Computed values

At the r2SCAN level, Ba2Pd12Si7 (P-6) shows a product of resistivity and electron mean free path along the least favourable axis of 35.4 ×10⁻¹⁶ Ω m².

According to r2SCAN, TiRu3Ga2 (P4/mmm) has a product of resistivity and electron mean free path along the least favourable axis of 10.2 ×10⁻¹⁶ Ω m².